Crystal; Case; Method; Remark; Result
hydroxylated α-cristobalite SiO₂(101) (4.9 OH/nm², single silanols); etch step (*O)3SiBr + HF(g) → (*O)3SiF + HBr(g) (HF replacing Br), cell area 1.63 nm²; rev-vdW-DF2//r2SCAN+rVV10; r2SCAN+rVV10 missed its lab check on barriers; "intrinsic activation barrier (referenced to the adsorbed reactants) 1.52 eV; barrier height relative to the separated reactants 1.01 eV; energy barrier for the back reaction from the adsorbed product complex 1.80 eV"
oxygen vacancy near the a-ZrO₂/a-SiO₂ interface; 0.3 Å into the amorphous ZrO2 from interface 1, total charge +2, reaction: H in the O vacancy + H on a nearby anion → the vacancy + H2; r2SCAN + harmonic transition-state theory; "one path at one site in one model; only H's modes are counted; no tunnelling; not checked against measurements"; "kr,H/kr,D at 125 °C 1.9; kr,H/kr,D at 400 °C 1.9"